Calculated properties

r²SCAN predicts that the 12 O atoms (those within 4 Å of the defect) at an O vacancy (charge 0; the missing O was bonded to 3 Ga; nearest metals Ga at 1.4 Å, Ga at 2.2 Å, Ga at 2.8 Å, Zn at 3.3 Å and Ga at 3.3 Å) in amorphous Ga-Zn-O with Ga:Zn = 2:1 (remark: not checked against measurements; a learned potential made the glass) has an average O 1s XPS binding-energy shift (initial-state approximation, referenced to the same atoms without the defect) of 0.05 eV.
r²SCAN gives the 11 O atoms (those within 4 Å of the defect) at an O vacancy (charge +2; the missing O was bonded to 4 In; nearest metals In at 2.3 Å, In at 2.5 Å, In at 2.7 Å, In at 2.8 Å and Zn at 3.1 Å) in amorphous In-Zn-O with In:Zn = 1:1 (remark: not checked against measurements; a learned potential made the glass; includes a lasting rearrangement of the glass; without the cell's charged background, about 0.2 eV higher per unit of positive charge) an average O 1s XPS binding-energy shift (initial-state approximation, referenced to the same atoms without the defect) of 0.20 eV.